First-principles data

LDA predicts that NbSSe3V (P3m1, No. 156) has a net magnetic moment of 0.00 μB/atom.

r2SCAN predicts that TaO2 (tantalum dioxide) (P21/c, No. 14) has a lattice constant a of 5.689 Å, a lattice constant b of 4.850 Å, a lattice constant c of 5.689 Å, a density of 10.11 g/cm³, a mean distance to the nearest neighbour of 1.970 Å and a β of the conventional cell of 117.0 °. Experiment gives TaO2 (tetragonal, P42/mnm) a density of 10 g/cm³ (298 K).